the aqueous equilibrium [WO3(OH)]⁻ + C9H7NO ⇌ [WO2(C9H6NO)(OH)2]⁻, ligand, in any protonation state: 8-hydroxyquinolinate by ωB97M-V/C-PCM//B3LYP-D4 with no outer waters (remark: not checked against measurements, and ωB97M-V/SMD's mean absolute error on binding constants is 9.3 log units) -> base-10 logarithm of the equilibrium constant at 25 °C 6.0
ligand exchange [Ti(C2O4)2(OH)2]²⁻ + C2H2O4 → [Ti(C2O4)3]²⁻ + 2 H2O in water, ligand, in any protonation state: oxalate by ωB97M-V/SMD//B3LYP-D4 with no outer waters (remark: not checked against measurements, and ωB97M-V/SMD's mean absolute error on binding constants is 9.3 log units) -> base-10 logarithm of the equilibrium constant at 25 °C 6.2, ΔrG⦵(25 °C) -35.4 kJ mol⁻¹
the aqueous equilibrium [Sb(OH)6]⁻ + C6H8O7 ⇌ [Sb(C6H5O7)(OH)3]⁻ + 3 H2O, ligand, in any protonation state: citrate by ωB97M-V/SMD//B3LYP-D4 with no outer waters (remark: not checked against measurements, and ωB97M-V/SMD's mean absolute error on binding constants is 9.3 log units) -> base-10 logarithm of the equilibrium constant at 25 °C 10.9, ΔrG⦵(25 °C) -62.0 kJ mol⁻¹
Te(HO2)(OH)3 + H2O2 = Te(HO2)2(OH)2(H2O) (aqueous), ligand, in any protonation state: peroxide by LC-ωPBE-D3(BJ)/SMD//B3LYP-D4 with no outer waters (remark: not checked against measurements, and ωB97M-V/SMD's mean absolute error on binding constants is 9.3 log units) -> base-10 logarithm of the equilibrium constant at 25 °C -2.9
the aqueous equilibrium [Pt(OH)4(H2O)2] + C2H7NO ⇌ [Pt(C2H6NO)(OH)3(H2O)] + 2 H2O, ligand, in any protonation state: ethanolamine by ωB97M-V/SMD//B3LYP-D4 with no outer waters (remark: not checked against measurements, and ωB97M-V/SMD's mean absolute error on binding constants is 9.3 log units) -> base-10 logarithm of the equilibrium constant at 25 °C 16.2, ΔrG⦵(25 °C) -92.7 kJ mol⁻¹
ligand-exchange equilibrium [Pt(NH3)(OH)4(H2O)] + NH3 ⇌ [Pt(NH3)2(OH)4] + H2O in water by ωB97M-V/SMD//B3LYP-D4 with 12 explicit outer waters plus a DLPNO-CCSD(T) correction found without them (remark: not checked against measurements, and ωB97M-V/SMD's mean absolute error on binding constants is 2.5 log units) -> base-10 logarithm of the equilibrium constant at 25 °C 11.2
ligand exchange [Hf(OH)6]²⁻ + C2H5NO2 → [Hf(C2H3NO2)(OH)4]²⁻ + 2 H2O in water, ligand, in any protonation state: acetohydroxamate by DLPNO-CCSD(T)/CBS//B3LYP-D4 plus ωB97M-V/SMD solvation with no outer waters (remark: not checked against measurements, and ωB97M-V/SMD's mean absolute error on binding constants is 9.3 log units) -> base-10 logarithm of the equilibrium constant at 25 °C 9.4
substitution step from [Sb(OH)6]⁻ to [Sb(H3SiO4)(OH)5]⁻ in water (H4SiO4 consumed, H2O released), ligand, in any protonation state: silicate by ωB97M-V/SMD//B3LYP-D4 with 12 explicit outer waters (remark: not checked against measurements, and ωB97M-V/SMD's mean absolute error on binding constants is 2.5 log units) -> base-10 logarithm of the equilibrium constant at 25 °C 2.2, ΔrG⦵(25 °C) -12.4 kJ mol⁻¹
the aqueous equilibrium [Hf(C2H3O2)(OH)(H2O)4]²⁺ + C2H4O2 ⇌ [Hf(C2H3O2)2(H2O)4]²⁺ + H2O, ligand, in any protonation state: acetate by PBE0-D3(BJ)/SMD//B3LYP-D4 with no outer waters (remark: not checked against measurements, and ωB97M-V/SMD's mean absolute error on binding constants is 9.3 log units) -> base-10 logarithm of the equilibrium constant at 25 °C 1.0
MoO(OH)3(H2O) + H4SiO4 = MoO(H3SiO4)(OH)2(H2O)2 (aqueous), ligand, in any protonation state: silicate by ωB97M-V/C-PCM//B3LYP-D4 with no outer waters (remark: not checked against measurements, and ωB97M-V/SMD's mean absolute error on binding constants is 9.3 log units) -> base-10 logarithm of the equilibrium constant at 25 °C 1.6
reaction [Sb(OH)6]⁻(aq) + C4H6O6(aq) ⇌ [Sb(C4H4O6)(OH)4]⁻(aq) + 2 H2O, ligand, in any protonation state: L-tartrate by r2SCAN-D4/SMD//B3LYP-D4 with 12 explicit outer waters (remark: not checked against measurements, and ωB97M-V/SMD's mean absolute error on binding constants is 2.5 log units) -> base-10 logarithm of the equilibrium constant at 25 °C 7.5
ligand-exchange equilibrium [ReO3(OH)(H2O)] + C6H6O2 ⇌ [ReO3(C6H5O2)(H2O)] + H2O in water, ligand, in any protonation state: catecholate by ωB97M-V/SMD//B3LYP-D4 with 12 explicit outer waters plus a DLPNO-CCSD(T) correction found without them (remark: not checked against measurements, and ωB97M-V/SMD's mean absolute error on binding constants is 2.5 log units; a species may have a lower form; a species often fell apart among outer waters) -> base-10 logarithm of the equilibrium constant at 25 °C 3.2
ligand-exchange equilibrium [ReO3(OH)(H2O)] + C2H4O2 ⇌ [ReO3(C2H4O2)(OH)] + H2O in water, ligand, in any protonation state: acetate by ωB97M-V/SMD//B3LYP-D4 with 12 explicit outer waters (remark: not checked against measurements, and ωB97M-V/SMD's mean absolute error on binding constants is 2.5 log units; a species may have a lower form) -> base-10 logarithm of the equilibrium constant at 25 °C -1.7, ΔrG⦵(25 °C) 9.5 kJ mol⁻¹
ligand-exchange equilibrium [NbO(OH)3(H2O)2] + C2H4O2 ⇌ [NbO(C2H3O2)(OH)2(H2O)2] + H2O in water, ligand, in any protonation state: acetate by LC-ωPBE-D3(BJ)/SMD//B3LYP-D4 with no outer waters (remark: not checked against measurements, and ωB97M-V/SMD's mean absolute error on binding constants is 9.3 log units) -> base-10 logarithm of the equilibrium constant at 25 °C 2.5
TeO(OH)2(H2O)2 + C2H2O4 = Te(C2HO4)(OH)3(H2O)2 (aqueous), ligand, in any protonation state: oxalate by PBE0-D3(BJ)/SMD//B3LYP-D4 with 12 explicit outer waters (remark: not checked against measurements, and ωB97M-V/SMD's mean absolute error on binding constants is 2.5 log units) -> base-10 logarithm of the equilibrium constant at 25 °C 0.8
substitution step from [TeO(C2H3O2)(OH)4]⁻ to [TeO(C2H3O2)2(OH)3]⁻ in water (C2H4O2 consumed, H2O released), ligand, in any protonation state: acetate by LC-ωPBE-D3(BJ)/SMD//B3LYP-D4 with no outer waters (remark: not checked against measurements, and ωB97M-V/SMD's mean absolute error on binding constants is 9.3 log units) -> base-10 logarithm of the equilibrium constant at 25 °C -3.6
solution equilibrium [WO4]^2- + C7H6O3 <=> [WO2(C7H4O3)(OH)2]^2- with water as the solvent, ligand, in any protonation state: salicylate by ωB97M-V/C-PCM//B3LYP-D4 with no outer waters (remark: not checked against measurements, and ωB97M-V/SMD's mean absolute error on binding constants is 9.3 log units) -> base-10 logarithm of the equilibrium constant at 25 °C 7.8
substitution step from [MoO2(C6H4O2)(OH)(H2O)]⁻ to [MoO2(C6H4O2)(C6H5O2)(H2O)]⁻ in water (C6H6O2 consumed, H2O released), ligand, in any protonation state: catecholate by PBE0-D3(BJ)/SMD//B3LYP-D4 with 12 explicit outer waters (remark: not checked against measurements, and ωB97M-V/SMD's mean absolute error on binding constants is 2.5 log units) -> base-10 logarithm of the equilibrium constant at 25 °C 3.3
substitution step from [WO2(HPO4)(OH)(H2O)2]⁻ to [WO2(H2PO4)2(OH)(H2O)]⁻ in water (H3PO4 consumed, H2O released), ligand, in any protonation state: phosphate by ωB97M-V/SMD//B3LYP-D4 with 12 explicit outer waters (remark: not checked against measurements, and ωB97M-V/SMD's mean absolute error on binding constants is 2.5 log units) -> base-10 logarithm of the equilibrium constant at 25 °C -1.2, ΔrG⦵(25 °C) 6.7 kJ mol⁻¹
ligand-exchange equilibrium [Mo(OH)4(H2O)2] + H3PO4 ⇌ [MoO(HPO4)(H2O)4] + H2O in water, ligand, in any protonation state: phosphate by LC-ωPBE-D3(BJ)/SMD//B3LYP-D4 with no outer waters (remark: not checked against measurements, and ωB97M-V/SMD's mean absolute error on binding constants is 9.3 log units) -> base-10 logarithm of the equilibrium constant at 25 °C 7.0
binding of neutral C6H6O2 to [Mo(OH)4(H2O)2] in water yielding [Mo(C6H4O2)(OH)2(H2O)2] and 2 H2O, ligand, in any protonation state: catecholate by PBE0-D3(BJ)/SMD//B3LYP-D4 with 12 explicit outer waters (remark: not checked against measurements, and ωB97M-V/SMD's mean absolute error on binding constants is 2.5 log units) -> base-10 logarithm of the equilibrium constant at 25 °C 9.3
ligand exchange [Sn(OH)6]²⁻ + C6H6O2 → [Sn(C6H4O2)(OH)4]²⁻ + 2 H2O in water, ligand, in any protonation state: catecholate by PBE0-D3(BJ)/SMD//B3LYP-D4 with 12 explicit outer waters (remark: not checked against measurements, and ωB97M-V/SMD's mean absolute error on binding constants is 2.5 log units) -> base-10 logarithm of the equilibrium constant at 25 °C 11.1
the aqueous equilibrium [TiO(H2O)5]²⁺ + C6H6O3 ⇌ [Ti(C6H5O3)(OH)(H2O)3]²⁺ + 2 H2O, ligand, in any protonation state: maltolate by r2SCAN-D4/SMD//B3LYP-D4 with no outer waters (remark: not checked against measurements, and ωB97M-V/SMD's mean absolute error on binding constants is 9.3 log units) -> base-10 logarithm of the equilibrium constant at 25 °C 6.4
the aqueous equilibrium [Zr(OH)2(H2O)6]²⁺ + C2H6O2 ⇌ [Zr(C2H5O2)(OH)(H2O)5]²⁺ + 2 H2O, ligand, in any protonation state: ethylene glycol by DLPNO-CCSD(T)/CBS//B3LYP-D4 plus ωB97M-V/SMD solvation with no outer waters (remark: not checked against measurements, and ωB97M-V/SMD's mean absolute error on binding constants is 9.3 log units) -> base-10 logarithm of the equilibrium constant at 25 °C 2.1